When ZrSiO4 [P-4m2] is calculated with PBE, the density is 4.819 g/cm³, the ⟨d_NN⟩ is 1.880 Å, the cell length a is 3.328 Å, the unit-cell parameter c is 5.703 Å and the average distance from the Si site to its 4 nearest neighbors is 1.810 Å. When ZrSiO4 (α, I41/amd) is measured, the density is 4.7 g/cm³.
We ran PBE+D3(BJ) on NaLiNbS2 [P3m1] and found that its density is 3.351 g/cm³, its ⟨d_NN⟩ is 2.498 Å, its cell length a is 3.400 Å, its unit-cell parameter c is 9.256 Å and its first-shell ⟨d⟩ at the S site is 2.547 Å.